First-principles data

tantalum platinum selenide (Ta2Pt3Se8) (Pbam, no. 55), platinum self-interstitial by HSE06 (remark: further charges may be stable) -> ε(+/0) − E_v 0.54 eV, E_c − ε(+/0) 0.62 eV